At the GW (G0W0@r2SCAN) level, InHCl in I4/mmm, tetragonal shows a computed minimum direct band gap of 4.852 eV.
At the rSCAN level, RbBaHgBi in F-43m, cubic (lattice fixed to that of KBaHgBi) shows a computed minimum direct band gap of 1.224 eV.
According to GW (G0W0@HSE06), Mg2NH in R-3m, rhombohedral has a computed minimum direct band gap of 3.543 eV.
According to WC, CuYTe2 in R3m, rhombohedral has a computed minimum direct band gap of 0.464 eV.
According to HSE06, B5N2PAs2 in R3m, rhombohedral (remark: doubtful) has a computed minimum direct band gap of 0.663 eV.
According to HSEsol, In2Ga5N7 in R3m, rhombohedral has a computed minimum direct band gap of 1.383 eV and a directional harmonic mean hole mass ⟨1/mh*⟩⁻¹ of 0.564 m₀.
Experiment gives Al0.5In0.5N (alloy, wurtzite, P63mc) an optical gap of 2.56 eV (film, sputtered on sapphire, degenerate n-type 10^20-10^21 cm-3, Burstein-Moss shifted). According to HSE06, InAlN2 in Pmc21 (-0.8% biaxial strain in the (010) plane) has a computed minimum direct band gap of 2.551 eV.
According to GW (G0W0@r2SCAN), CaAsH in P21/m, monoclinic has a computed minimum direct band gap of 1.865 eV.
At the r2SCAN level, lutetium sulfide in Fddd, orthorhombic shows a computed minimum direct band gap of 2.064 eV.
At the r2SCAN level, MgBeSn2P2As2 in P1, triclinic (biaxial ε∥ = +3%, (001) plane) shows a computed minimum direct band gap of 0.952 eV.
At the HSE06 level, Sc2BiSbO8 in Cmmm, orthorhombic shows a computed minimum direct band gap of 2.067 eV.
According to HSE06, PbB2HfS6 in R-3 has a computed minimum direct band gap of 2.335 eV.
According to HSE06, AlB5N6 in P3m1, trigonal has a computed minimum direct band gap of 6.406 eV.
According to HISS+SOC, BaBi2ZrO6 in R-3, rhombohedral (under 1.5 GPa pressure) has a computed minimum direct band gap of 4.161 eV.
At the B1WC level, CaPdTe in F-43m, cubic shows a computed minimum direct band gap of 0.955 eV.
According to vdW-DF-cx, Y2In2Se5S in Cm (-3% uniaxial strain along [001]) has a computed minimum direct band gap of 0.334 eV.